First-principles data

With HISS, we obtain for HfFeZn2Ag2 (Imm2) (1 + 1 superlattice) a calculated band gap of 0.00 eV. With HSE03, we obtain for MnPtS4 (C2/m) a calculated band gap of 0.00 eV. With GGA-PBEsol, we obtain for strontium iridium boride (SrIr2B2) (Fddd, #70) a calculated band gap of 0.00 eV. With HSE12s, we obtain for ordered Pd2AgZn0.5Hg0.5 (P4/mmm, #123) (1 + 1 superlattice) (remark: doubtful: it relaxed to a cell whose proportions differ from the given one's by over 8%) a calculated band gap of 0.00 eV.